formula, case, functional, remark, vibrational frequency in the harmonic approximation [1/cm]
"hydroxylated α-cristobalite SiO2(101) (single silanols, 4.9 OH/nm²)", "band of the bend of OH bonded to In and Si (one mode per cell) at the reacting site after the step In-O-H* + HfCl4 → In-O-HfCl3* + HCl (earlier: InMe3 binds at O-H and loses Me as CH4, then H2O replaces the grafted group's Me with OH, releasing CH4 (twice)), A_cell = 1.6 nm²", rev-vdW-DF2, such values missed their lab check in r2SCAN+rVV10; the product may have lower forms, 1098